r²SCAN+rVV10 gives FeNbTe3 [#11] (for T = 600 K) a cubic forces at classical thermal displacements percent of harmonic of 27, a four phonon percent of heat carrying phonons scattering of 7 and a tunnelling percent of conductivity of 4.
r²SCAN+U predicts that NiV2Te2O10 [P-1] (at 300 K) has a lattice thermal conductivity (a) of 4.2 W/(m K), a lattice thermal conductivity (b) of 5.4 W/(m K) and a lattice thermal conductivity (c) of 4.1 W/(m K).